Calculations on a substitutional Ag dopant (AgSi) in diamond cubic silicon (Fd$\bar{3}$m) (charge -1, spin 1, about C3v symmetry, nucleus: Si with 4 Si at 2.35 to 2.36 Å, 6.02 Å from the atom with the most spin, mean of 3 alike) with r2SCAN on HSE06 geometries (remark: the ground state is unsure; the isotropic part lacks core polarization) yield a ²⁹Si isotropic hyperfine coupling constant of -8.80 MHz and an axial component b of the ²⁹Si hyperfine tensor (A∥ = a + 2b) of -1.45 MHz.